[ωB97X-D3(BJ)] gaseous HfCl3(NHMe)⁻, doublet, anion of: trichloro(methylamido)hafnium: maximum bond angle θ(Cl-Hf-N) = 146 degrees
[ωB97X-D3(BJ)] gaseous HfCl3(NH3)⁻, singlet, anion of: amminetrichlorohafnium: maximum bond angle θ(Cl-Hf-N) = 178 degrees